Calculations on ScAl3 (No. 221) (L1_2 structure, equibiaxial tension in the (100) plane with equal in-plane strains, free along the normal) with RPBE yield a mean in-plane true stress (at 0.8% biaxial strain) of 1.53 GPa, a mean in-plane true stress (at 2% biaxial strain) of 3.58 GPa, a mean in-plane true stress (at 4% biaxial strain) of 6.34 GPa, a mean in-plane true stress (at 6% biaxial strain) of 8.36 GPa and a mean in-plane true stress (at 8% biaxial strain) of 9.65 GPa.
Calculations on WC (No. 187) (WC-type, equibiaxial tensile strain in the (0001) plane, relaxed along the plane normal) with RPBE (remark: past the first instability in r2SCAN) yield a mean in-plane true stress (at 16% biaxial strain) of 64.6 GPa, a mean in-plane true stress (at 18% biaxial strain) of 65.7 GPa, a mean in-plane true stress (at 20% biaxial strain) of 65.5 GPa and a mean in-plane true stress (at 22% biaxial strain) of 62.9 GPa.
With RPBE, we obtain for RuSi (No. 221) ((111) equi-biaxial tensile straining with free Poisson relaxation perpendicular to the plane) (remark: past the first instability in r2SCAN) a mean in-plane true stress (at 6% biaxial strain) of 16.7 GPa, a mean in-plane true stress (at 8% biaxial strain) of 21.3 GPa, a mean in-plane true stress (at 10% biaxial strain) of 25.0 GPa, a mean in-plane true stress (at 12% biaxial strain) of 27.8 GPa, a mean in-plane true stress (at 14% biaxial strain) of 29.9 GPa and a mean in-plane true stress (at 16% biaxial strain) of 31.3 GPa.
With r2SCAN meta-GGA, we obtain for Al3Ta (No. 139) (D0₂₂ structure, equibiaxial tension in (110), normal direction relaxed) a mean in-plane true stress (at 0.8% biaxial strain) of 2.82 GPa, a mean in-plane true stress (at 2% biaxial strain) of 6.63 GPa, a mean in-plane true stress (at 4% biaxial strain) of 12.0 GPa, a mean in-plane true stress (at 6% biaxial strain) of 16.3 GPa, a mean in-plane true stress (at 8% biaxial strain) of 19.6 GPa and a mean in-plane true stress (at 10% biaxial strain) of 22.0 GPa.
With RPBE, we obtain for GeTe (No. 160) (polar rhombohedral structure, in biaxial tension in (0001), equal strains in the plane, free along its normal) (remark: past the first instability in r2SCAN) a mean in-plane true stress (at 4% biaxial strain) of 2.73 GPa, a mean in-plane true stress (at 6% biaxial strain) of 3.86 GPa, a mean in-plane true stress (at 8% biaxial strain) of 4.83 GPa, a mean in-plane true stress (at 10% biaxial strain) of 5.65 GPa, a mean in-plane true stress (at 12% biaxial strain) of 6.33 GPa and a mean in-plane true stress (at 14% biaxial strain) of 6.88 GPa.
Calculations on Al3Nb (No. 139) (D0₂₂ structure, equibiaxial tension in (001), normal direction relaxed) with r2SCAN meta-GGA yield a mean in-plane true stress (at 0.8% biaxial strain) of 2.70 GPa, a mean in-plane true stress (at 2% biaxial strain) of 6.34 GPa, a mean in-plane true stress (at 4% biaxial strain) of 11.5 GPa, a mean in-plane true stress (at 6% biaxial strain) of 15.6 GPa, a mean in-plane true stress (at 8% biaxial strain) of 18.8 GPa and a mean in-plane true stress (at 10% biaxial strain) of 21.3 GPa.
With r2SCAN meta-GGA, we obtain for AlCo (No. 221) ((111) equi-biaxial tensile straining with free Poisson relaxation perpendicular to the plane) (remark: run without spin, though a magnetic state lies lower at the highest stress) a mean in-plane true stress (at 0.8% biaxial strain) of 3.66 GPa, a mean in-plane true stress (at 2% biaxial strain) of 8.70 GPa, a mean in-plane true stress (at 4% biaxial strain) of 16.0 GPa, a mean in-plane true stress (at 6% biaxial strain) of 21.9 GPa, a mean in-plane true stress (at 8% biaxial strain) of 26.7 GPa and a mean in-plane true stress (at 10% biaxial strain) of 30.4 GPa.
With r2SCAN meta-GGA, we obtain for SiC (No. 216) ((111) equi-biaxial tensile straining with free Poisson relaxation perpendicular to the plane) a mean in-plane true stress (at 12% biaxial strain) of 42.7 GPa, a mean in-plane true stress (at 14% biaxial strain) of 45.1 GPa, a mean in-plane true stress (at 16% biaxial strain) of 46.7 GPa, a mean in-plane true stress (at 18% biaxial strain) of 47.6 GPa, a mean in-plane true stress (at 20% biaxial strain) of 47.8 GPa and a mean in-plane true stress (at 22% biaxial strain) of 47.6 GPa.